According to DFT-r2SCAN, Ti4AlGeC2 (space group P-6m2) has a shortest Ti–C distance of 2.11 Å, a shortest Ti–Ge distance of 2.74 Å and a shortest Ti–Al distance of 2.87 Å. At the DFT-r2SCAN level, monoclinic Y2Ti4Ga3C3 (space group C2/c, monoclinic) shows a shortest Ti–C distance of 2.11 Å, a shortest Y–C distance of 2.46 Å and a smallest gallium–gallium separation d_min of 2.77 Å. According to DFT-r2SCAN, orthorhombic Ta4W3Rh (space group Pmmm, orthorhombic) has a shortest Ta–W distance of 2.74 Å and a shortest Ta–Rh distance of 2.78 Å. According to r²SCAN+rVV10, C17H40N8O10 (space group C2) has a shortest H–O distance of 0.98 Å, a shortest H–N distance of 1.02 Å, a shortest C–H distance of 1.09 Å, a shortest C–O distance of 1.25 Å and a shortest C–N distance of 1.33 Å. At the r²SCAN+rVV10 level, orthorhombic CaLa4As5 (space group Immm, orthorhombic) shows a shortest La–As distance of 3.03 Å and a shortest Ca–As distance of 3.07 Å. According to DFT-r2SCAN, trigonal TlCuIO6 (space group P312, trigonal) has a shortest I–O distance of 1.90 Å, a shortest Cu–O distance of 2.04 Å and a shortest Tl–O distance of 2.30 Å. At the DFT-r2SCAN level, triclinic Au5In2Ga (space group P1, triclinic) shows a shortest Au–Ga distance of 2.61 Å and a shortest Au–In distance of 2.74 Å. According to DFT-r2SCAN, monoclinic K5TeO6 (space group C2/m, monoclinic) has a shortest Te–O distance of 1.94 Å and a shortest K–O distance of 2.62 Å. According to r²SCAN+rVV10, Na4I3Br (space group P2/c) has a shortest Na–Br distance of 3.03 Å and a shortest Na–I distance of 3.11 Å. According to DFT-r2SCAN, langbeinite (K2Mg2(SO4)3) has a shortest S–O distance of 1.47 Å, a shortest Mg–O distance of 2.04 Å and a shortest K–O distance of 2.84 Å. At the r²SCAN+rVV10 level, tetragonal Ca6N2Te3 (space group I4/mmm, tetragonal) shows a shortest Ca–N distance of 2.21 Å and a shortest Ca–Te distance of 3.21 Å. According to DFT-r2SCAN, tetragonal HfAgZn4 (space group P4/mmm, tetragonal) has a smallest zinc–zinc separation d_min of 2.61 Å, a shortest Ag–Zn distance of 2.74 Å and a shortest Hf–Zn distance of 2.88 Å. At the r²SCAN+rVV10 level, rhombohedral Na2LiBiCl6 (space group R3, rhombohedral) shows a shortest Li–Cl distance of 2.52 Å, a shortest Bi–Cl distance of 2.69 Å and a shortest Na–Cl distance of 2.71 Å. According to DFT-r2SCAN, Y2ZrZn (space group P4/mmm) has a shortest Y–Zn distance of 3.09 Å and a shortest Y–Zr distance of 3.38 Å. At the r²SCAN+rVV10 level, monoclinic InIBr (space group C2, monoclinic) shows a shortest In–Br distance of 2.54 Å and a shortest In–I distance of 2.72 Å. According to r²SCAN+rVV10, triclinic C12H8F3N3O (space group P-1, triclinic) has a shortest H–N distance of 1.02 Å, a shortest C–H distance of 1.08 Å, a shortest C–O distance of 1.22 Å, a shortest C–N distance of 1.33 Å, a shortest C–F distance of 1.34 Å and a smallest carbon–carbon separation d_min of 1.39 Å. According to r²SCAN+rVV10, orthorhombic CsYbI3 (space group Pnma, orthorhombic) has a shortest Yb–I distance of 3.08 Å and a shortest Cs–I distance of 3.82 Å. At the DFT-r2SCAN level, tetragonal La2Zn4GaAl3 (space group P-4m2, tetragonal) shows a shortest Zn–Al distance of 2.51 Å, a shortest Zn–Ga distance of 2.59 Å and a shortest La–Zn distance of 3.29 Å. According to r²SCAN+rVV10, triclinic IBrCl (space group P1, triclinic) has a shortest I–Cl distance of 2.41 Å and a shortest I–Br distance of 2.60 Å. According to r²SCAN+rVV10, orthorhombic CsTmZnTe3 (space group Cmcm, orthorhombic) has a shortest Zn–Te distance of 2.63 Å, a shortest Tm–Te distance of 3.04 Å and a shortest Cs–Te distance of 3.81 Å. At the DFT-r2SCAN level, rhombohedral LiZr2(AsO4)3 (space group R-3c, rhombohedral) shows a shortest As–O distance of 1.68 Å, a shortest Zr–O distance of 2.04 Å and a shortest Li–O distance of 2.33 Å. At the DFT-r2SCAN level, monoclinic Co5Zn (space group C2/m, monoclinic) shows a smallest cobalt–cobalt separation d_min of 2.41 Å and a shortest Co–Zn distance of 2.53 Å. According to DFT-r2SCAN, cubic LiAg2Ge (space group Fm-3m, cubic) has a shortest Ag–Ge distance of 2.75 Å and a shortest Li–Ag distance of 2.75 Å. According to DFT-r2SCAN, tetragonal NiAg2Zn5 (space group I4/mmm, tetragonal) has a shortest Ni–Zn distance of 2.56 Å, a smallest zinc–zinc separation d_min of 2.56 Å and a shortest Ag–Zn distance of 2.74 Å.